Relaxed structures from a DFT study of Co on Al's site at the threading screw (c-type) dislocation in AlN (P63mc)

They can include metastable forms and reference structures, such as a clean host or a free molecule. Learned potentials proposed many of the starting structures, and made any amorphous part.

The defect in the dipole's cell (Al335CoN336, net moment 2 μB), relaxed in r2SCAN:
672
Lattice="17.0646 -18.8737 2.4891 20.2065 18.8737 -2.4891 0 0 9.9566" pbc="T T T"
N 26.643 11.679 -1.424
N 17.375 11.674 -1.331
N 15.839 14.331 -1.321
N 20.457 11.692 -1.208
N 23.552 11.692 -1.24
N 18.907 14.406 -1.107
N 22.005 14.403 -1.056
Al 14.229 9.89 -1.019
Al 26.671 9.877 -0.88
Al 15.8 7.223 -0.82
Al 17.351 9.885 -0.764
Al 15.795 12.543 -0.826
N 20.448 17.109 -0.807
Al 25.118 7.186 -0.75
Al 20.453 9.888 -0.654
Al 23.561 9.886 -0.693
Al 25.118 12.576 -0.681
Al 18.9 7.191 -0.643
Al 22.008 7.189 -0.618
Al 18.897 12.586 -0.627
Al 22.007 12.584 -0.579
Al 17.347 4.504 -0.549
Al 20.453 4.497 -0.457
Al 23.57 4.493 -0.508
Al 17.336 15.276 -0.526
Al 20.45 15.278 -0.399
Al 18.903 1.81 -0.219
Al 22.013 1.808 -0.199
N 4.914 4.508 -0.113
N 31.173 1.847 -0.041
Al 23.521 -0.883 0.145
Al 1.798 0.885 0.077
Al 4.896 0.883 0.083
Al 35.954 0.885 0.116
N 7.98 4.616 0.095
Al 14.12 -0.922 0.203
Al 7.939 0.928 0.247
Al 32.76 0.926 0.223
N 9.333 2.075 0.171
N 32.836 4.518 0.187
Al 26.56 -0.903 0.343
N 9.598 7.209 0.405
Al 15.769 -3.579 0.498
Al 6.454 3.596 0.477
N 11.067 -4.502 0.598
Al 25.077 -3.593 0.55
N 11.159 4.505 0.59
N 29.706 4.505 0.634
N 11.155 9.895 0.55
N 29.779 -4.496 0.682
Al 29.681 -1.484 0.728
Al 11.063 1.499 0.672
Al 12.667 -3.529 0.824
Al 7.979 6.35 0.808
N 12.709 7.206 0.764
Al 26.601 -6.341 0.907
Al 31.31 3.534 0.856
Al 9.447 3.772 0.881
N 28.187 7.189 0.869
N 14.257 9.903 0.883
Al 28.07 -3.757 0.975
N 12.873 1.962 1.041
N 26.632 9.875 1.02
N 7.977 -4.488 1.051
N 31.491 -1.948 1.086
N 26.618 4.486 1.109
N 14.281 4.554 1.101
N 15.816 7.212 1.081
N 25.082 7.185 1.146
N 17.36 9.902 1.135
N 15.803 12.605 1.07
Al 11.131 -6.286 1.174
N 9.561 -1.738 1.218
Al 11.118 6.305 1.17
N 20.45 9.895 1.246
N 23.541 9.894 1.207
N 25.09 12.594 1.222
Al 9.572 -8.993 1.31
Al 29.738 -6.294 1.278
N 4.9 -4.477 1.34
N 28.191 1.765 1.26
Al 29.784 6.281 1.26
N 18.901 7.183 1.257
N 21.995 7.182 1.283
Al 12.672 9 1.323
N 18.903 12.609 1.272
N 21.997 12.602 1.321
N 17.346 4.474 1.35
N 20.444 4.472 1.445
N 23.545 4.471 1.394
N 17.347 15.316 1.367
Al 8.016 -6.303 1.545
Al 9.564 -3.62 1.507
N 6.428 -1.776 1.522
Al 28.222 8.978 1.458
Al 14.22 11.693 1.477
N 20.447 15.305 1.5
Al 31.326 -3.664 1.626
N 34.399 -1.743 1.617
N 15.77 1.748 1.586
N 25.086 1.763 1.61
Al 28.221 3.642 1.56
Al 12.704 3.681 1.561
Al 14.236 6.345 1.579
Al 26.661 6.294 1.633
Al 15.786 9.008 1.624
N 3.348 -1.77 1.661
N 18.882 1.768 1.682
N 21.99 1.769 1.701
Al 25.105 8.981 1.714
Al 26.652 11.649 1.659
Al 17.337 11.692 1.747
Al 15.763 14.394 1.732
Al 17.334 6.297 1.818
Al 18.892 8.99 1.801
Al 22 8.988 1.834
Al 23.553 11.682 1.838
Al 6.467 -3.611 1.91
Al 15.772 3.607 1.92
Al 20.445 6.292 1.918
Al 23.555 6.292 1.865
Al 20.444 11.687 1.867
N 17.304 -0.93 2
N 20.427 -0.924 1.998
N 23.53 -0.93 2.049
N 1.796 0.926 1.978
N 4.899 0.93 1.989
N 35.949 0.934 2.011
Al 25.114 3.606 1.974
Al 18.88 14.387 1.968
Al 21.998 14.379 2.02
Al 3.356 -3.601 2.068
N 14.096 -0.976 2.123
N 7.944 0.94 2.111
N 32.754 0.985 2.144
Al 18.884 3.601 2.084
Al 21.997 3.6 2.105
Al 7.881 -0.887 2.219
N 26.577 -0.907 2.218
Al 32.769 -0.933 2.227
Al 10.671 -0.721 2.199
Al 29.332 0.752 2.201
Al 14.136 0.946 2.192
N 18.868 -14.375 2.322
N 18.873 -3.61 2.27
N 21.987 -3.611 2.297
Al 4.891 -0.911 2.329
Al 17.317 0.91 2.345
Al 20.434 17.071 2.264
N 15.746 -14.371 2.407
N 20.431 -6.293 2.448
N 15.754 -3.617 2.393
Al 1.796 -0.908 2.366
Al 35.952 -0.905 2.359
Al 20.432 0.91 2.385
Al 23.534 0.911 2.388
Al 26.553 0.921 2.369
N 10.971 0.996 2.432
N 6.473 3.622 2.383
N 17.317 -11.686 2.506
N 20.427 -11.678 2.481
N 18.876 -8.988 2.519
N 17.32 -6.297 2.494
N 25.101 -3.614 2.454
N 29.592 -0.97 2.484
N 23.524 -11.645 2.606
N 15.769 -8.998 2.627
N 21.982 -8.976 2.558
N 23.546 -6.3 2.55
N 14.204 -11.671 2.679
N 25.101 -8.992 2.743
N 14.209 -6.337 2.689
N 12.638 -3.681 2.729
Al 15.743 -1.767 2.734
Al 18.87 -1.78 2.677
Al 21.978 -1.781 2.706
Al 3.351 1.782 2.666
N 9.553 3.697 2.741
N 8.025 6.328 2.708
Al 20.42 -15.295 2.847
N 26.648 -6.316 2.807
N 28.176 -3.673 2.837
Al 25.064 -1.781 2.846
Al 6.433 1.785 2.77
Al 34.396 1.773 2.758
N 31.304 3.703 2.758
Al 17.316 -15.293 2.861
N 12.643 -8.989 2.877
Al 20.429 -4.477 2.926
Al 14.21 -15.292 3.02
Al 18.877 -12.596 3.026
N 11.078 -11.675 2.977
Al 17.329 -4.478 2.972
Al 23.532 -4.481 3.019
Al 9.492 1.851 3.043
Al 4.907 4.486 2.963
Al 15.775 -12.594 3.122
Al 21.971 -12.586 3.078
Al 17.334 -9.897 3.14
Al 20.428 -9.887 3.108
Al 18.882 -7.183 3.074
Al 21.976 -7.176 3.107
N 11.083 -6.302 3.075
Al 28.136 -1.823 3.139
N 11.159 6.28 3.07
Al 23.515 -9.869 3.228
N 9.533 -8.99 3.208
Al 15.792 -7.203 3.192
N 29.777 -6.271 3.178
Al 14.243 -4.537 3.177
Al 7.976 4.524 3.226
Al 32.902 4.546 3.225
N 29.752 6.316 3.163
N 12.71 8.976 3.223
Al 14.232 -9.887 3.316
Al 25.071 -7.195 3.292
Al 26.602 -4.511 3.315
Al 12.726 -1.958 3.317
Al 31.415 1.974 3.323
Al 12.674 -12.58 3.359
N 7.955 -6.331 3.446
N 9.422 -3.725 3.377
N 28.107 3.82 3.403
N 28.191 8.988 3.358
N 14.263 11.679 3.375
Al 26.633 -9.875 3.48
Al 12.68 -7.2 3.472
N 31.297 -3.514 3.527
N 12.672 3.525 3.459
N 14.25 6.275 3.474
N 26.601 6.331 3.533
Al 9.566 7.195 3.475
N 15.808 8.98 3.522
Al 11.124 -9.895 3.611
Al 28.186 -7.183 3.594
N 25.078 8.994 3.614
Al 11.124 9.892 3.63
N 17.365 11.685 3.643
N 26.634 11.669 3.561
N 15.829 14.391 3.617
Al 11.1 -4.513 3.663
Al 11.074 4.498 3.687
Al 29.778 4.524 3.723
N 17.349 6.27 3.717
N 18.904 8.978 3.7
N 21.996 8.984 3.735
N 23.546 11.699 3.739
Al 9.566 -7.21 3.83
Al 29.701 -4.485 3.775
N 6.426 -3.577 3.82
N 10.962 -1.376 3.797
N 29.663 1.417 3.775
N 15.788 3.564 3.811
N 20.444 6.273 3.818
N 23.534 6.276 3.767
N 20.454 11.693 3.769
N 25.076 3.566 3.884
Al 12.663 7.193 3.853
Al 28.218 7.195 3.934
N 18.907 14.401 3.871
N 22.007 14.405 3.922
N 3.337 -3.573 3.968
N 18.887 3.573 3.982
N 21.984 3.571 4.004
Al 14.226 9.888 3.961
N 7.902 -0.869 4.066
N 32.765 -0.855 4.145
N 14.129 0.867 4.107
Co 27.899 2.071 4.148
Al 26.662 9.873 4.102
Al 15.788 12.579 4.131
Al 7.965 -4.596 4.166
Al 9.285 -2.057 4.202
N 4.877 -0.877 4.229
N 17.311 0.877 4.237
Al 14.199 4.489 4.154
Al 26.623 4.579 4.228
Al 15.777 7.193 4.157
Al 25.091 7.216 4.232
Al 17.339 9.885 4.209
N 20.463 17.108 4.165
Al 31.118 -1.763 4.331
N 1.788 -0.878 4.265
N 35.944 -0.872 4.253
N 26.529 0.79 4.274
N 20.428 0.88 4.283
N 23.522 0.875 4.287
Al 12.465 1.768 4.266
Al 18.886 7.189 4.332
Al 20.446 9.888 4.323
Al 23.551 9.896 4.286
Al 25.116 12.581 4.298
Al 4.898 -4.504 4.418
Al 17.315 4.495 4.425
Al 21.994 7.193 4.361
Al 18.895 12.583 4.35
Al 22.004 12.586 4.4
Al 20.435 4.497 4.521
Al 23.544 4.5 4.469
Al 17.343 15.271 4.452
N 15.809 -1.823 4.629
N 18.898 -1.809 4.576
N 22.014 -1.809 4.607
Al 34.347 -1.795 4.64
N 3.379 1.809 4.567
Al 15.71 1.803 4.605
Al 20.455 15.277 4.577
N 20.427 -15.262 4.748
Al 3.341 -1.808 4.744
Al 6.429 -1.81 4.659
N 25.15 -1.823 4.747
N 6.516 1.808 4.671
N 34.45 1.828 4.655
N 17.315 -15.259 4.761
N 20.447 -4.497 4.827
Al 18.864 1.807 4.751
Al 21.978 1.806 4.78
Al 25.059 1.812 4.76
N 14.2 -15.251 4.916
N 18.879 -12.577 4.926
N 17.336 -4.505 4.872
N 23.569 -4.502 4.923
N 9.699 1.856 4.901
N 4.939 4.498 4.866
N 15.765 -12.571 5.022
N 21.988 -12.57 4.979
N 17.332 -9.894 5.04
N 20.438 -9.882 5.009
N 18.888 -7.193 4.975
N 21.998 -7.186 5.008
N 28.363 -1.843 5.009
N 23.545 -9.873 5.127
N 15.792 -7.223 5.091
N 14.269 -4.612 5.073
Al 17.351 -0.882 5.072
Al 20.449 -0.883 5.077
Al 23.567 -0.884 5.133
Al 1.818 0.885 5.056
Al 4.933 0.88 5.072
Al 35.993 0.887 5.086
N 8.058 4.515 5.117
N 32.911 4.622 5.125
Al 17.31 -17.09 5.164
N 14.215 -9.871 5.215
N 25.113 -7.199 5.189
N 26.691 -4.512 5.207
N 12.913 -2.072 5.15
Al 14.308 -0.926 5.229
Al 8.128 0.922 5.176
N 31.567 2.084 5.168
N 12.66 -12.526 5.25
Al 18.893 -3.577 5.349
Al 26.761 -0.946 5.282
Al 32.95 0.931 5.263
Al 18.875 -14.394 5.4
N 26.67 -9.886 5.379
N 12.651 -7.201 5.374
Al 21.997 -3.579 5.373
N 9.611 7.195 5.373
Al 15.775 -14.392 5.486
N 11.095 -9.88 5.512
N 28.237 -7.199 5.493
Al 20.437 -6.276 5.526
Al 15.795 -3.594 5.459
Al 25.101 -3.585 5.55
Al 6.478 3.579 5.472
N 11.157 9.883 5.53
Al 17.335 -11.695 5.584
Al 20.428 -11.687 5.559
Al 18.886 -8.985 5.597
Al 21.978 -8.975 5.638
Al 17.343 -6.284 5.569
Al 23.539 -6.28 5.632
N 11.089 -4.501 5.562
Al 11.182 -1.499 5.649
Al 29.812 1.506 5.596
N 11.18 4.5 5.581
N 29.732 4.484 5.631
Al 23.515 -11.67 5.693
Al 15.8 -9 5.707
N 9.537 -7.2 5.731
N 29.811 -4.501 5.67
N 12.706 7.191 5.75
Al 14.241 -11.669 5.752
Al 25.082 -8.986 5.821
Al 14.27 -6.346 5.782
Al 9.58 3.527 5.803
Al 8.019 6.293 5.779
N 28.187 7.199 5.837
Al 26.643 -6.291 5.878
Al 12.8 -3.77 5.858
Al 28.214 -3.529 5.897
Al 31.452 3.762 5.911
N 14.261 9.883 5.86
Al 12.682 -8.991 5.955
N 9.373 -1.96 6.014
N 27.963 1.859 6.021
N 14.269 4.486 6.037
N 26.644 9.896 6.002
N 15.841 12.55 6.032
Al 11.133 -11.671 6.065
Al 11.129 -6.302 6.139
N 7.964 -4.551 6.071
N 26.605 4.535 6.133
N 15.811 7.189 6.053
N 25.08 7.205 6.133
N 17.368 9.878 6.109
N 12.685 1.737 6.203
Al 11.115 6.284 6.16
Al 29.777 6.291 6.231
N 18.903 7.178 6.234
N 20.454 9.892 6.225
N 23.544 9.902 6.186
N 25.103 12.606 6.197
Al 9.574 -8.994 6.285
Al 29.738 -6.282 6.268
N 4.899 -4.471 6.319
N 31.323 -1.732 6.266
N 17.346 4.476 6.328
N 21.996 7.184 6.262
Al 12.674 8.987 6.301
N 18.915 12.598 6.252
N 22.006 12.603 6.3
N 20.447 4.472 6.423
N 23.541 4.472 6.37
Al 28.229 8.989 6.434
Al 14.236 11.672 6.445
N 17.377 15.301 6.361
Al 8.01 -6.342 6.548
Al 9.542 -3.68 6.533
N 34.445 -1.768 6.543
N 15.818 1.776 6.51
Al 12.682 3.619 6.492
Al 28.17 3.635 6.538
Al 14.23 6.3 6.533
N 20.467 15.304 6.476
Al 31.308 -3.614 6.566
N 3.364 -1.766 6.646
N 6.476 -1.747 6.555
N 25.083 1.755 6.647
Al 26.661 6.329 6.627
Al 15.787 8.989 6.597
Al 26.676 11.683 6.637
N 18.896 1.771 6.653
N 21.996 1.766 6.682
Al 25.11 8.999 6.696
Al 17.358 11.659 6.724
Al 15.836 14.294 6.731
Al 17.336 6.295 6.796
Al 23.556 6.295 6.843
Al 18.899 8.981 6.779
Al 22.006 8.989 6.813
Al 20.456 11.683 6.847
Al 23.565 11.69 6.816
Al 6.473 -3.605 6.889
Al 15.779 3.61 6.898
Al 20.448 6.291 6.896
Al 18.909 14.376 6.949
N 17.348 -0.929 6.978
N 20.452 -0.924 6.978
N 23.572 -0.932 7.03
N 1.82 0.926 6.957
N 4.943 0.932 6.968
N 35.984 0.934 6.991
Al 25.105 3.607 6.964
Al 22.016 14.38 6.999
N 17.33 -17.06 7.064
Al 3.361 -3.598 7.05
N 14.302 -0.941 7.094
N 32.932 0.945 7.128
N 8.151 0.977 7.096
Al 18.889 3.602 7.059
Al 22 3.599 7.084
N 18.888 -3.61 7.249
N 26.765 -1.011 7.19
Al 8.108 -0.945 7.163
Al 32.979 -0.883 7.239
Al 30.139 -0.716 7.178
Al 11.577 0.716 7.183
Al 14.365 0.886 7.205
Al 26.689 0.901 7.23
Al 20.471 17.069 7.248
N 18.883 -14.375 7.3
N 22.001 -3.614 7.273
Al 1.813 -0.908 7.344
Al 4.929 -0.909 7.312
Al 35.985 -0.906 7.334
Al 17.354 0.912 7.319
N 15.771 -14.362 7.386
N 20.439 -6.297 7.426
N 15.776 -3.62 7.366
N 25.114 -3.626 7.445
N 11.273 -1.001 7.412
Al 20.445 0.91 7.364
Al 23.547 0.908 7.379
N 29.885 1.027 7.37
N 6.494 3.618 7.367
N 17.328 -11.681 7.484
N 20.439 -11.683 7.461
N 18.883 -8.989 7.498
N 21.992 -8.987 7.538
N 17.33 -6.3 7.47
N 23.552 -6.303 7.531
N 23.548 -11.677 7.589
N 15.779 -8.988 7.607
Al 3.376 1.782 7.641
N 14.227 -11.639 7.652
N 25.106 -9.002 7.718
N 14.225 -6.324 7.683
N 12.695 -3.697 7.718
Al 18.896 -1.781 7.659
Al 22.001 -1.784 7.68
Al 6.504 1.768 7.705
N 9.61 3.68 7.709
N 8.038 6.337 7.671
Al 17.333 -15.292 7.841
Al 20.437 -15.296 7.825
N 26.661 -6.338 7.769
N 28.233 -3.681 7.801
Al 15.814 -1.785 7.755
Al 25.12 -1.782 7.79
Al 34.449 1.789 7.779
N 31.344 3.693 7.769
N 12.647 -8.98 7.856
Al 17.342 -4.483 7.948
Al 20.439 -4.48 7.904
Al 4.918 4.478 7.944
Al 14.234 -15.274 7.982
Al 18.885 -12.596 8.005
N 11.089 -11.665 7.969
N 11.088 -6.278 8.041
Al 23.538 -4.485 8.004
Al 12.755 -1.852 8.024
Al 31.369 1.844 8.049
Al 15.786 -12.584 8.097
Al 21.982 -12.596 8.059
Al 17.34 -9.894 8.12
Al 20.433 -9.891 8.087
Al 18.888 -7.185 8.053
Al 21.982 -7.183 8.086
N 11.163 6.301 8.061
N 29.738 6.278 8.127
Al 23.527 -9.889 8.204
N 9.538 -8.972 8.187
Al 15.803 -7.197 8.18
N 29.782 -6.301 8.169
Al 14.272 -4.522 8.204
Al 26.627 -4.538 8.245
Al 8.004 4.537 8.155
N 12.712 8.986 8.2
Al 12.713 -12.525 8.349
Al 14.243 -9.868 8.298
Al 25.077 -7.204 8.262
Al 9.521 1.958 8.294
Al 32.918 4.521 8.255
N 28.195 8.975 8.335
N 14.265 11.677 8.346
Al 12.683 -7.19 8.446
N 7.996 -6.273 8.443
N 31.434 -3.712 8.435
N 9.575 -3.525 8.431
Al 28.128 -1.954 8.38
N 28.211 3.498 8.447
N 12.824 3.724 8.362
N 14.291 6.329 8.434
Al 26.635 -9.89 8.456
N 26.649 6.269 8.522
Al 9.567 7.198 8.459
N 15.82 8.996 8.498
Al 11.125 -9.881 8.594
Al 28.187 -7.197 8.578
Al 11.146 4.512 8.647
N 25.095 8.978 8.594
Al 11.122 9.886 8.608
Al 11.172 -4.497 8.661
Al 29.766 -4.51 8.737
Al 29.809 4.486 8.698
N 17.362 6.279 8.698
N 23.548 6.268 8.742
N 18.913 8.976 8.68
N 22.003 8.98 8.713
Al 9.583 -7.191 8.821
N 6.458 -3.562 8.781
N 29.889 -1.323 8.818
N 11.285 1.372 8.779
N 15.82 3.577 8.808
N 20.456 6.272 8.796
Al 12.68 7.207 8.819
N 3.358 -3.571 8.949
N 25.1 3.562 8.852
Al 28.233 7.184 8.927
N 18.909 3.574 8.959
N 22.004 3.572 8.983
Al 8.046 -4.488 9.125
N 8.117 -0.865 9.078
N 32.968 -0.861 9.089
N 14.346 0.868 9.052
N 26.737 0.856 9.139
Al 31.568 -2.027 9.226
Al 9.78 -1.767 9.236
N 1.818 -0.878 9.243
N 4.935 -0.876 9.205
N 35.996 -0.874 9.234
N 17.369 0.878 9.219
Al 12.961 2.055 9.185
Al 26.689 4.483 9.184
Al 14.28 4.595 9.154
N 20.458 0.881 9.263
N 23.57 0.877 9.271
Al 28.375 1.776 9.298
Al 4.93 -4.493 9.394
N 3.35 1.812 9.54
Al 6.535 -1.802 9.575
N 18.869 -1.808 9.559
N 21.982 -1.812 9.579
N 6.439 1.825 9.601
Al 15.817 1.81 9.647
N 17.325 -15.258 9.741
N 20.439 -15.261 9.725
Al 3.381 -1.805 9.715
N 15.732 -1.808 9.656
N 25.071 -1.821 9.685
Al 34.443 -1.803 9.676
Al 25.169 1.8 9.653
N 34.37 1.814 9.679
N 20.43 -4.497 9.805
N 14.214 -15.249 9.886
N 18.88 -12.575 9.905
N 17.31 -4.497 9.85
N 23.542 -4.508 9.903
N 12.551 -1.857 9.881
N 15.767 -12.567 9.998
N 21.991 -12.576 9.959
N 17.324 -9.884 10.02
N 20.433 -9.883 9.988
N 18.875 -7.189 9.954
N 21.986 -7.19 9.985
Al 17.331 -17.089 10.146
N 23.538 -9.882 10.101
N 15.766 -7.195 10.077
N 26.609 -4.61 10.141
N 14.19 -4.515 10.095
Al 17.314 -0.88 10.061
Al 20.427 -0.883 10.054
N 12.666 -12.546 10.247
N 14.209 -9.87 10.196
N 25.087 -7.228 10.161
N 27.953 -2.061 10.214
N 12.636 -7.195 10.344
Al 18.875 -3.577 10.327
Al 18.882 -14.393 10.378
N 26.665 -9.888 10.358
Al 21.979 -3.579 10.353
Al 15.781 -14.387 10.461
Al 20.429 -11.689 10.538
N 11.09 -9.887 10.491
N 28.221 -7.205 10.48
Al 20.428 -6.276 10.504
Al 17.334 -11.69 10.562
Al 18.881 -8.982 10.576
Al 21.974 -8.978 10.614
Al 17.331 -6.277 10.552
Al 23.527 -6.286 10.606
Al 14.242 -11.67 10.739
Al 23.518 -11.674 10.663
Al 15.788 -8.984 10.687
N 9.54 -7.195 10.718
Al 25.071 -9.001 10.798
Al 14.228 -6.294 10.754
Al 12.676 -8.986 10.934
Al 11.125 -11.686 11.036
N 17.301 -17.062 12.046
